Computed values

At the SevenNet-0 (machine-learned potential) level, rhombohedral Sc$_{2}$VAlO$_{6}$ (No. 146) shows an elastic constant C44 of 50.10 GPa and a Poisson's ratio (Hill average) of 0.351.
According to PET-OMat-S (machine-learned potential), Au2SiTe4 (I-42m) has an elastic constant C44 of 7.78 GPa, a Poisson's ratio (Hill average) of 0.397, a longitudinal speed of sound in a polycrystal of 2.223 km/s, a transverse speed of sound in a polycrystal of 0.919 km/s and an elastic Debye temperature of 98.71 K.
According to MEAM (force field), rhombohedral Ti$_{7}$Ni$_{6}$ (No. 166) has an elastic constant C44 of 26.41 GPa, a Poisson's ratio (Hill average) of 0.352, a longitudinal speed of sound in a polycrystal of 5.606 km/s, a transverse speed of sound in a polycrystal of 2.680 km/s and an elastic Debye temperature of 371.7 K.
According to SevenNet-l3i5 (machine-learned potential), tetragonal Mg$_{2}$LaPt$_{2}$ (No. 139) has an elastic constant C44 of 12.27 GPa, a Poisson's ratio (Hill average) of 0.404, a longitudinal speed of sound in a polycrystal of 3.386 km/s, a transverse speed of sound in a polycrystal of 1.362 km/s and an elastic Debye temperature of 166.1 K.
According to PET-MAD-S 1.6 (machine-learned potential), trigonal ZrNb$_{2}$MoN$_{4}$ (No. 156) has an elastic constant C44 of 147.5 GPa, a Poisson's ratio (Hill average) of 0.237, a longitudinal speed of sound in a polycrystal of 7.448 km/s, a transverse speed of sound in a polycrystal of 4.373 km/s and an elastic Debye temperature of 652.7 K.
At the PET-OMat-S (machine-learned potential) level, tetragonal ScMnRuSi$_{2}$ (No. 119) shows an elastic constant C44 of 66.70 GPa, a Poisson's ratio (Hill average) of 0.313, a longitudinal speed of sound in a polycrystal of 6.435 km/s, a transverse speed of sound in a polycrystal of 3.359 km/s and an elastic Debye temperature of 449.4 K.
According to rVV10, MnCr2O8 (P-3) has an elastic constant C44 of 22.96 GPa, a largest spin moment on one atom of 2.345 μB and a Poisson's ratio (Hill average) of 0.176.
At the SevenNet-0 (machine-learned potential) level, hexagonal ZrNb$_{3}$N$_{4}$ (No. 187) shows an elastic constant C44 of 128.2 GPa, a Poisson's ratio (Hill average) of 0.357, a longitudinal speed of sound in a polycrystal of 7.415 km/s, a transverse speed of sound in a polycrystal of 3.494 km/s and an elastic Debye temperature of 523.2 K.
At the EAM (force field) level, tetragonal TiAuAl (No. 107) (remark: doubtful: it relaxed to a cell whose proportions differ from the given one's by over 8%) shows an elastic constant C44 of 24.72 GPa, a Poisson's ratio (Hill average) of 0.398, a longitudinal speed of sound in a polycrystal of 3.631 km/s, a transverse speed of sound in a polycrystal of 1.493 km/s and an elastic Debye temperature of 193.2 K.
According to SevenNet-0 (machine-learned potential), tetragonal Ti$_{2}$NiAu (No. 99) has an elastic constant C44 of 40.09 GPa, a Poisson's ratio (Hill average) of 0.419, a longitudinal speed of sound in a polycrystal of 4.291 km/s, a transverse speed of sound in a polycrystal of 1.599 km/s and an elastic Debye temperature of 217.8 K.
At the PET-MAD-S 1.6 (machine-learned potential) level, Ca2Ag6Zn (P-3m1) shows an elastic constant C44 of 15.25 GPa, a Poisson's ratio (Hill average) of 0.392, a longitudinal speed of sound in a polycrystal of 3.405 km/s, a transverse speed of sound in a polycrystal of 1.437 km/s and an elastic Debye temperature of 176.6 K.
According to MACE-MPA-0 (machine-learned potential), rhombohedral MgPbSe$_{2}$ (No. 160) has an elastic constant C44 of 25.46 GPa, a Poisson's ratio (Hill average) of 0.298, a longitudinal speed of sound in a polycrystal of 3.559 km/s, a transverse speed of sound in a polycrystal of 1.909 km/s and an elastic Debye temperature of 215.5 K.
According to PET-OMat-S (machine-learned potential), MgRh3In2 (P-3m1) has an elastic constant C44 of 64.42 GPa, a Poisson's ratio (Hill average) of 0.283, a longitudinal speed of sound in a polycrystal of 4.953 km/s, a transverse speed of sound in a polycrystal of 2.726 km/s and an elastic Debye temperature of 356.4 K.
At the r²SCAN level, tetragonal BP (No. 136) shows an elastic constant C44 of 145.7 GPa, a Poisson's ratio (Hill average) of 0.167, a Vickers hardness (empirical estimate) of 20.17 GPa, a longitudinal speed of sound in a polycrystal of 10.88 km/s, a transverse speed of sound in a polycrystal of 6.875 km/s and an elastic Debye temperature of 976.3 K. Experimentally, BP (F-43m) has a Poisson's ratio of 0.19, a Vickers hardness of 33 GPa (indentation) and a Debye temperature of 985 K.
At the MACE-MPA-0 (machine-learned potential) level, tetragonal Ti$_{2}$CrIr (No. 123) shows an elastic constant C44 of 68.65 GPa and a Poisson's ratio (Hill average) of 0.322.
According to PET-OMat-S (machine-learned potential), trigonal V$_{4}$Au$_{2}$CN (No. 164) has an elastic constant C44 of 71.19 GPa, a Poisson's ratio (Hill average) of 0.304, a longitudinal speed of sound in a polycrystal of 5.262 km/s, a transverse speed of sound in a polycrystal of 2.792 km/s and an elastic Debye temperature of 400.1 K.